Calculated properties

| compound | space group | case | theory | remark | result |
|---|---|---|---|---|---|
| splitting of adsorbed MoO2Br2 into adsorbed MoO2Br and one Br adatom on the Si-terminated (112) face of tetragonal MoSi2 precovered with bromine at an areal density of 6.5 atoms/nm² | - | slab cell with a surface area of 1.24 nm² | harmonic transition-state theory on rev-vdW-DF2 | this method missed its lab check on clean surfaces' barriers; the surface itself rearranges; it may split as it lands; the layer has a lower arrangement that the search missed; no saddle, and the path may rise further; may be too fast, as any rise to the separated fragments isn't counted | log10(k_f/s⁻¹) at 200 °C 3.8; log10(k_f/s⁻¹) at 300 °C 5.3; log10(k_f/s⁻¹) at 400 °C 6.4 |
| β-Si3N4(0001) (Cl: 6.0 nm⁻², NH: 6.0 nm⁻²) | - | etch step (*N)2SiCl2 + HF(g) → (*N)SiCl2F + *NH (HF breaking the Si-N back bond; once the site has reacted with 1 HCl; the site also has a dative bond to *NH2), A_cell = 1.50 nm² | transition-state theory on HSE06-D3(BJ)//r2SCAN+rVV10 with a ωB97M-V cluster correction | r2SCAN+rVV10 missed its lab check on barriers; a barrierless path may exist; includes the relief of any strain from the step before | log10 of the rate of passage through the TS in s⁻¹ per free site from the gas-phase reactant at 1 Torr and 25 °C -8.4; log10 of the rate of passage through the TS in s⁻¹ per free site from the gas-phase reactant at 1 Torr and 250 °C -3.9; log10 of the rate of passage through the TS in s⁻¹ per free site from the gas-phase reactant at 1 Torr and 600 °C -1.4 |
| aqueous etching of the Hf–O linkage of the cluster Hf(OH)3-OZr(OH)3, a model of doped or mixed HfO2, by HCl | - | 3 more waters included explicitly, 1 mol dm⁻³ etchant with its components already associated, metal first takes up the new ligand | PBE0-D3(BJ)/SMD//B3LYP-D4 | this method missed its lab check; includes the metal's uptake of water; the metal may hold too few waters; forms with a further bridge, which can be much lower, were left out | Gibbs free energy of TS2 (Hf–O bond cleavage) relative to the separated reactants at 25 °C -51.7 kJ/mol |
| β-gallium oxide | - | Si–Mg complex (Si_{Ga}–Mg_{Ga}), most favourable atomic arrangement for each defect charge | HSEsol | not checked against measurements | ε(1+/0) − E_v 0.40 eV; linear pressure coefficient of ε(+1/0) − E_VBM -7 meV/GPa; pressure coefficient of the (+1/0) transition level relative to the conduction band, as depth below the CBM 51 meV/GPa |
| amorphous mixed oxide of indium, gallium and zinc in the atomic proportions 2:3:1 | - | O atom (bonded to 2 In, 1 Ga and 1 Zn; 3.59 Å from the defect) (the higher in shift of 2 such) at an O vacancy holding two H (charge +2; as one H on metal and a hydroxyl; the missing O was bonded to 1 In and 2 Ga; nearest metals Ga at 1.9 Å, In at 2.1 Å, Ga at 2.5 Å, In at 3.1 Å and Ga at 3.5 Å) | r2SCAN | not checked against measurements; a learned potential made the glass; without the cell's charged background, about 0.2 eV higher per unit of positive charge; with the core hole its sign may differ | initial-state ΔBE(O 1s) vs. the O mean in the defect-free film 0.76 eV; initial-state ΔBE(O 1s) vs. the same atom without the defect 0.91 eV |
| amorphous gallium zinc oxide with an atomic Ga:Zn ratio of 5:1 | - | Ga atom (bonded to 4 O; 3.37 Å from the defect) at interstitial H (charge -1; as H on metal; nearest metals Ga at 1.6 Å, Zn at 2.2 Å, Zn at 2.8 Å, Ga at 2.9 Å and Ga at 3.0 Å) | HSE06 on r2SCAN geometries | such values missed their lab check; a learned potential made the glass; usually not the lowest form at this charge; the sign means little, as η is near 1 | ⁷¹Ga quadrupolar coupling constant C_Q 11.2 MHz |
| gallium nitride | - | Sn–Mn complex (Sn_{Ga}–Mn_{Ga}), most favourable atomic arrangement for each defect charge | DD-r2SCAN | the pair may not be bound; not checked against measurements | lowest eigenvalue of the elastic dipole tensor in charge state +2, with the Fermi level at the VBM (positive for lattice expansion) 3.3 eV; P_2 (principal elastic dipole components ordered P_1 ≤ P_2 ≤ P_3, positive = expansive), q = +2, E_F = E_VBM 10.2 eV; highest principal component of the elastic dipole tensor, P_max (charge state +2, Fermi level at the valence band maximum, positive for expansion of the host) 15.3 eV |
| monoclinic HfO2 | P21/c | Ba on Hf's site next to Ta on Hf's site, charge -2, spin 1/2, about C1 symmetry, nucleus: Ta with 7 O at 1.94 to 2.35 Å, part of the defect and with the most spin | DD-PBE0 on HSE06 geometries | - | spin density integrated over the atom's Voronoi cell 0.659 electrons |
| the gas-phase protolysis TiCl4 + HBr → TiBrCl3 + HCl | - | - | r2SCAN-D4//ωB97X-D3(BJ) | the same calculation in ωB97M-V missed its lab check on activation energies | enthalpic barrier at 298 K from infinitely separated reactants along the singlet reaction path 38.8 kJ/mol |
| silicon carbodiimide nitride | Aea2, No. 41 | vanadium substituting for Si | DD-RSH-CAM | this method missed its lab check on levels | emission linewidth at 300 K for electron capture by the 0 charge state 0.86 eV |
| HZO | Pc, No. 7 | N–Al complex (N_{O}–Al_{Hf}), polar orthorhombic phase, Hf and Zr in alternate (001) planes, charge +3, spin 1/2, on the O site with 2 Hf and 1 Zr at a mean 2.11 Å, about C1 symmetry, nucleus: Zr with 7 O at 2.09 to 2.28 Å, 3.19 Å from the atom with the most spin | DD-PBE0 on HSE06 geometries | the isotropic part is numerically unsure by about 3 MHz; the isotropic part lacks core polarization | ⁹¹Zr isotropic hyperfine coupling constant -8.93 MHz |
| rock salt Al0.67Sc0.33N with C on 4.17% of the anion sites and O on 4.17% of the anion sites | - | stress-free, one quasi-random Al32Sc16C2N44O2 cell | r2SCAN+rVV10 | - | ECN of C 5.8; mean bond length around C 2.094 Å; ECN of O 4.7; mean bond length around O 2.083 Å |